DFT results

V_O defect in the vicinity of the interface between Al2O3 and the Ga-terminated (001) surface of GaAs, 5.9 Å into the amorphous Al2O3 from interface 2, the lower cation-terminated (001) face of GaAs against Al2O3, at a site bonded to 3 Al
functional: TASK
remark: one site in one model; includes a wider rearrangement of the stack; a lower structure may be missing; the same calculation in HSE06 missed its lab check
ε(+2/0) − E_VBM, GaAs: 1.48 eV

V_As defect in the interface region of HfO2 on GaAs(110), 7.1 Å into the GaAs from interface 1, the upper (110) face of GaAs against HfO2, site bonded to 4 Ga
functional: TASK
remark: one site in one model; a metastable level in HSE06; the defect moves or rebonds away from this site; the same calculation in HSE06 missed its lab check
ε(-1/-2) − E_VBM, GaAs: 1.12 eV
ε(-2/-3) − E_VBM, GaAs: 0.57 eV